| compound | space group | system | method | result |
|---|---|---|---|---|
| IrCa4 | Pm-3m | - | r2SCAN meta-GGA | lattice constant a 5.596 Å |
| Co2CaB2N | I4/mmm | - | PET-OMat-S (machine-learned potential) | elastic tensor component C44 78.92 GPa; ν (Hill average) 0.297; longitudinal wave velocity of the polycrystalline aggregate 7.488 km/s; aggregate shear-wave velocity V_S 4.020 km/s; Debye temperature from elastic wave velocities 611.1 K |
| Mg2PdAl | P63/mmc | (0001) surface, 17.2 Å film | DFT (PBEsol) | work function φ 3.1 eV |
| Sr3BiO6 | R-3 | neutral Sr vacancy, 40-atom cell | DFT (PBEsol) | density of states within about 0.4 eV of the Fermi energy 1.024 states/eV per atom |